{"formula": "C16H13NO5", "sg": "P-1", "xc": "r2SCAN+rVV10", "m_h at 26° to [100] [mₑ]": 3.5, "m*_h (14° off [11−1]) [mₑ]": 18}
{"formula": "Ba3AlS4Cl", "sg": "No. 62", "xc": "r2SCAN+rVV10", "elastic shear modulus [GPa]": 23.0, "E-modulus [GPa]": 59.3, "lateral contraction ratio ν": 0.29, "ρ_calc [g/cc]": 4.06, "bulk modulus (K) [GPa]": 45.7, "universal anisotropy": 0.15}
{"formula": "CoB2O4", "sg": "No. 15", "xc": "HSE06 hybrid DFT", "calculated E_g [eV]": 4.25}
{"formula": "RbNaTlSb", "sg": "No. 160", "xc": "r2SCAN shifted to the HSE06 gap + SOC", "calculated onset–gap separation (E_onset − E_gap) [eV]": 0.34, "direct absorption onset at α = 10 μm⁻¹ [eV]": 1.25, "589 nm absorption coefficient due to k-conserving transitions [per μm]": 33, "ideal solar cell efficiency for a 0.5 μm thick absorber with direct absorption only [%]": 16.5}